Calculated properties

[r2SCAN+rVV10] bare α-quartz SiO2(0001), closed by siloxane bridges, band of the C-H stretch of CH2 bonded to C and N (the lower in wavenumber of 2 such; 2 modes per cell) at the reacting site after the step Hf(NEtMe)4 → Hf(NEtMe)3* + NEtMe*, in-plane cell area of 1.4 nm² (remark: such values missed their lab check in r2SCAN+rVV10; the product may have lower forms): intensity-weighted average harmonic wavenumber = 2921 cm-1, Morse estimate of the anharmonic vibrational wave number = 2794 cm-1, harmonic frequency with H replaced by D = 2134 cm-1
[a collision-limit estimate on ωB97M(2)//PBE0-D3(BJ)] gas-phase reaction NbCl4(OMe) → NbCl4 + OMe (remark: not checked against measurements): upper bound on log10(k∞/s⁻¹) at 200 °C = -17.4, upper bound on log10(k∞/s⁻¹) at 300 °C = -11.1, upper bound on log10(k∞/s⁻¹) at 400 °C = -6.7
[HSE06] wurtzite aluminum nitride, Al self-interstitial, charge 0, spin 1/2, about Cs symmetry, nucleus: Al with 4 N at 1.89 to 2.12 Å and 1 Al at 2.48 Å, 3.0 Å from the atom with the most spin, mean of 2 alike (remark: the isotropic part lacks core polarization): smallest-magnitude principal value of the ²⁷Al hyperfine tensor = 24.6 MHz, ²⁷Al principal hyperfine constant A_ii (middle in magnitude) = 24.7 MHz, ²⁷Al principal hyperfine constant A_ii (largest in magnitude) = 50.4 MHz
[ωB97M-V//r2SCAN+rVV10] H-covered 4H-SiC(000-1), reaction AlCH3(g) + H* → AlH(CH3)* (insertion in a surface bond) at a surface C atom, 0.98 nm² cell (remark: not checked against measurements): E_a from the adsorbed state = 2.09 eV, apparent activation energy (TS relative to the separated reactants) = 1.80 eV, reverse activation energy = 3.49 eV, max(E_j − E_i) over all states i and later states j of the reaction path = 2.09 eV